Cd3SeTe2(100) surface (Imm2), 4.5 Å film by WC => ionization energy 5.53 eV
CaHfNP(11-20) surface (R3m), 5.3 Å film by LDA => ionization energy 4.00 eV
ZrSe2, 2D form by r²SCAN => ionization energy 5.85 eV
Bi2OS2, 2D form by r2SCAN+D3(BJ) => ionization energy 5.07 eV
CoP2 (P21/c), (010) surface, 5.5 Å film by GGA-PBE => ionization energy 5.19 eV
Ga3AlN2P2 (Cm), (010) surface, 3.5 Å film by HSE06@PBE => ionization energy 6.42 eV
InGaS2, sheet by GGA-PBEsol (remark: doubtful) => ionization energy 6.37 eV
Sn3CGe2 (P3m1), (11-20) surface, 4.1 Å film by GGA-PBE => ionization energy 4.39 eV
Sn3SSe5 (R3), sheet, 2 layers by LDA (remark: doubtful) => ionization energy 6.17 eV
ScFeCl6 (R3), sheet, 2 layers by GGA-PBEsol => ionization energy 7.34 eV
CdI2-type HfS2, 2D form, 2 layers by LDA => ionization energy 6.37 eV
rock-salt MgS(001) surface, 15.7 Å film by GGA-PBE => ionization energy 5.50 eV
In2AlP2As(100) surface (Imm2), 4.2 Å film by GGA-PBE => ionization energy 5.49 eV
chalcopyrite CuGaSe2(110) surface, 6.0 Å film by HSE => ionization energy 6.06 eV
Pb3SnO4 (Pm), 2D form, 2 layers by rev-vdW-DF2 (remark: doubtful) => ionization energy 5.13 eV
thortveitite-type In2Si2O7(110) surface, 5.2 Å film by GGA-PBEsol => ionization energy 7.30 eV